First-principles data

With Boltzmann equation in r2SCAN, we obtain for Ba3(PO4)2 in R-3m (temperature: 300) an orientationally averaged κ$_{lat}$ at 300 K from r2SCAN of 1.86 W/mK, a smallest principal value of the lattice thermal conductivity tensor at 300 K from the Boltzmann transport equation with r²SCAN of 1.72 W/mK, a κ$_L$ anisotropy (max/min) at 300 K from the r²SCAN phonon BTE of 1.25, a mean relative phonon linewidth at 300 K (BTE, r2SCAN) of 2.90 % and an off-diagonal share of the lattice thermal conductivity at 300 K from r2SCAN Boltzmann transport of 12.00 %. With r²SCAN, we obtain for Ti$_2$NbCN$_2$ in No. 186 a bulk elastic modulus of 296 GPa.